Within B3LYP-D4/C-PCM, transition state 2 of the aqueous Si(NH₂)₂(OH)-NHSiH₃ + HCl reaction (Si-N cleavage, silicon nitride cluster model) (3 further explicit waters, etchant at 1 mol/L, its parts already together, associative path; at this point: 3 H transfers) is found to have a Si-N distance (bond to the leaving group) of 1.838 Å and a magnitude of the imaginary frequency of 704 cm-1.

Within HSE06-D3(BJ)//r2SCAN+rVV10, the reaction O-[C3H9Si]* + Ru(EtCp)2 → O-Ru(EtCp)* + [C3H9Si]EtCp (Ru(EtCp)2 = bis(ethylcyclopentadienyl)ruthenium) at a full inhibitor layer of (dimethylamino)trimethylsilane (bound by SiMe3(NMe2) + H* → SiC3H9* + C2H7N; 3.4 per nm²) on OH/H-terminated Si(100)-(2×1) (one of each per dimer, all OH on the same side of the dimer row) (cell footprint 1.18 nm²) (remark: not checked against measurements; from a constrained structure, not a true saddle) is found to have a transition-state energy (relative to the separated reactants) of 6.18 eV.

gaseous TeBr2 (name: tellurium dibromide) was studied in PBE0-D3(BJ)//ωB97X-D3(BJ) (remark: not checked against measurements), where its vertical ionization energy equals 8.48 eV, its adiabatic ionization energy equals 8.45 eV, its vertical electron affinity equals 1.19 eV, its adiabatic electron affinity equals 2.75 eV and its anion vertical detachment energy equals 3.54 eV.

Within ωB97M-V//ωB97X-D3(BJ), the gas-phase dissociation GaHMeCl⁺ → GaHCl + CH3⁺ (remark: not checked against measurements) is found to have a dissociation energy at 0 K of 3.14 eV.

The band of the antisymmetric deformation of CH3 bonded to Ru and Si (the lower in wavenumber of 2 such; 2 modes per cell) at the reacting site before the step Cl* + SiMe3* → SiMe3Cl (earlier: SiMe3Cl dissociates at its bond to Cl) on uncovered (0001) face of ruthenium (cell covering 1.0 square nanometres) was studied in r2SCAN+rVV10 (remark: not checked against measurements), where its infrared intensity (per cell, field normal to the surface) equals 1.3 km/mol.

The reaction Al* + 3 F* + TMEDA(g) → AlF3(TMEDA)(g) (TMEDA = tetramethylethylenediamine) at the added Al atom (originally bonded to 5 F) on α-AlF₃(01-12) with one extra AlF₃ formula unit (simulation cell with a 1.92 nm² cross-section parallel to the surface) was studied in HSE06-D3(BJ)//r2SCAN+rVV10 (remark: not checked against measurements), where its overall reaction energy per atom removed equals 1.08 eV.

An In atom (with a share of the trapped electrons; neighbours O at 2.07, 2.17 and 2.19 Å; nearest metal Ga at 2.66 Å; 1.62 Å from the defect) at an O vacancy (charge 0; the missing O was bonded to 1 In, 1 Ga and 1 Zn; nearest metals In at 1.6 Å, Ga at 1.7 Å, Zn at 2.2 Å, Zn at 3.0 Å and Ga at 3.6 Å) in a-InGaZnO₄ was studied in LAK ΔSCF on r2SCAN geometries (remark: not checked against measurements; a learned potential made the glass), where its core-level In 3d binding-energy shift (relative to its element's mean in the defect-free film) equals 0.18 eV.

An In atom (neighbours O at 2.05, 2.13, 2.15, 2.15 and 2.20 Å; nearest metal Zn at 2.93 Å; 3.23 Å from the defect) at an O vacancy holding two H (charge +1; as two H on metals; the missing O was bonded to 1 In and 3 Zn; nearest metals Zn at 1.7 Å, In at 1.9 Å, Zn at 2.2 Å, Zn at 2.7 Å and In at 3.2 Å) in indium zinc oxide (amorphous, 1 In per 2 Zn) was studied in DFT (r2SCAN) (remark: a learned potential made the glass; this method's Ga and In couplings were 30 to 70% too small in two measured radicals; the isotropic part lacks core polarization; this form is never the stable one in HSE06), where its isotropic ¹¹⁵In hyperfine coupling equals -24.5 MHz, its principal ¹¹⁵In hyperfine value (smallest in size) equals -22.9 MHz, its principal ¹¹⁵In hyperfine value (middle in size) equals -24.8 MHz and its principal ¹¹⁵In hyperfine value (largest in size) equals -25.7 MHz.

The reaction SiH2Cl2(g) → SiHCl2* + H* (dissociative adsorption) at the two atoms of one dimer (bare Si and bare Si) on clean Si(001)-2×1, with one Sb atom just under the site (2.36 nm² cell) was studied in r2SCAN+rVV10, where its length of the new Si-Si bond in the product equals 2.32 Å and its length of the new H-Si bond in the product equals 1.49 Å.

The etch step (*N)2(*NH)SiF + H2O(g) → (*N)2SiF(OH)···*NH2 (H2O adding across the Si-N back bond (to *NH)) on (0001) surface of β-Si₃N₄ terminated by OH (6.0 nm⁻²) and NH (6.0 nm⁻²) (computational cell spanning 1.50 nm² in the surface plane) was studied in rev-vdW-DF2//r2SCAN+rVV10 (remark: not checked against measurements; the surface is metastable, as it has a lower form), where its adsorption energy before reaction (negative if bound) equals -0.54 eV and its reaction energy (from the separated reactants to the product) equals 0.57 eV.

the gas-phase reaction between MoO₂Br₂ and CH₄ yielding the addition product Mo(CH₃O)(OH)Br₂ was studied in transition-state theory with Eckart tunneling on ωB97M-V//ωB97X-D3(BJ) (remark: not checked against measurements; needs a change of spin, so may be far slower; may be far slower at low pressure; a path in another spin may be far faster), where its log10 of the rate constant in cm³ molecule⁻¹ s⁻¹ (100 °C, singlet path, high-pressure limit) equals -61.1, its log10 of the rate constant in cm³ molecule⁻¹ s⁻¹ (200 °C, singlet path, high-pressure limit) equals -51.0, its log10 of the rate constant in cm³ molecule⁻¹ s⁻¹ (300 °C, singlet path, high-pressure limit) equals -44.3 and its log10 of the rate constant in cm³ molecule⁻¹ s⁻¹ (400 °C, singlet path, high-pressure limit) equals -39.6.

the gas-phase dissociative ionization e⁻ + iPr → CMe2 + H⁺ + 2 e⁻ (parent molecule: isopropyl radical) was studied in r2SCAN-D4//ωB97X-D3(BJ) (remark: not checked against measurements; a ground state's spin is unsure), where its thermochemical threshold energy at 0 K equals 18.22 eV.

Within LDA on r2SCAN+rVV10 geometries, tetragonal-phase (P4mm) BaTiO₃(001) with RuO₂-terminated SrRuO₃(001) top and bottom contacts shorted together (17 cation planes thick, ending in BaO, cubic perovskite SrRuO3 strained to fit the film, abrupt single-domain model, with Sr in place of all the outermost cations at its top interface, polarized away from the top interface) (remark: not checked against measurements; sensitive to spin; a band edge may be pinned at the Fermi level; sensitive to spin in the reference capacitor) is found to have a shift of the top interface's electron barrier from the stoichiometric interface's of 0.06 eV.

Within r2SCAN+rVV10, the Wulff shape of monoclinic (P21/c) HfO2 (bare, built from the faces (-101), (-111), (001), (010), (011), (100), (101), (110), (111)) (remark: not checked against measurements) is found to have an area share of the (-111) faces of 46 %, an area share of the (111) faces of 33 %, an area share of the (001) faces of 6 %, an area share of the (100) faces of 3 %, an area share of the (010) faces of 7 % and an area share of the (-101) faces of 1 %.

Within rev-vdW-DF2, CH₃N(CH₂)CH₃ adsorbed on NiAl(110) exposing both Al and Ni atoms is found to have a shortest bond from adsorbate C to surface Ni of 2.03 Å, a shortest bond from adsorbate N to surface Al of 2.07 Å and a longest C-N bond length within the adsorbate of 1.51 Å.

A surface O atom (bonded to Si, and to Mo of the adsorbate; 0.3 Å below the adsorbate-free surface's top heavy atom) beside the adsorbed product of the step O-MoCl4* + AlMe3 → O-MoMeCl3* + AlMe2Cl (earlier: MoCl5 binds at O-H and loses Cl as HCl) on α-cristobalite SiO₂(101) with 4.9 Q³ silanols/nm² (at a coverage of 0.61/nm²) was studied in HSE06 ΔSCF on r2SCAN+rVV10 geometries (remark: its lab check passed, but had no case like this; the product may have lower forms), where its core-level O 1s binding energy (from the vacuum level of the adsorbate-free surface, calibrated to one measured line) equals 538.39 eV and its core-level O 1s binding-energy shift (relative to the substrate's own line) equals 0.44 eV.